Computed values

Compound & Symmetry & System & Method & Lowest optical phonon frequency at Γ (imaginary shown as negative) [cm-1] \\
\hline
1T-tin disulfide & - & +2% (0001) biaxial strain & PBE+D3(BJ) & 192.5 \\
tetragonal lithium indium oxide & - & +2% [001] uniaxial strain & PET-OMAD-S (machine-learned potential) & 126.8 \\
cubic RuCuAl & F-43m & -3% (111) biaxial strain & PET-MAD-S 1.6 (machine-learned potential) & 209.3 \\
Cu2InAlO4 & P-3m1 & +3.6% uniaxial strain along [1-100] & DFT (LDA) & 39.81 \\
tetragonal ScAlN2 & P4/mmm & - & SevenNet-l3i5 (machine-learned potential) & 31.85 \\
orthorhombic In4P3As & Pmm2 & - & PET-MAD-S 1.6 (machine-learned potential) & 54.84 \\
Ba2ZrPbO6 & P4/mmm & +2.4% biaxial strain in the (001) plane & DFT-PBEsol & 16.08 \\
CdZnTe2 & P3m1 & -2.4% biaxial strain in the (0001) plane, other dimensions held & DFT-PBE & 30.98 \\
SrAlGa & P-6m2 & - & DFT-PBEsol & 92.37 \\
rhombohedral Y3InGaN5 & R3m & - & DFT (LDA) & 59.31 \\
Ti3Cu2Al2 & I4mm & - & EAM (force field) & 65.82 \\
monoclinic AgCu3As4S4 & Pm & - & PET-OMat-S (machine-learned potential) & 31.61 \\